[ωB97M-V/SMD//B3LYP-D4 with no outer waters] [Ce(C2H3O2)2(H2O)6]+ (solvent: water), capped square antiprismatic, doublet, ligand bound by 3 carboxyl O; ligand, in any protonation state: acetate: smallest Wiberg bond index for carboxy O atoms bound to Ce = 0.30, highest Wiberg bond index for coordination of the ligand's carboxyl oxygen to cerium = 0.37, smallest Wiberg bond order among the Ce–OH2 bonds = 0.26, max. WBI(Ce–OH2) = 0.29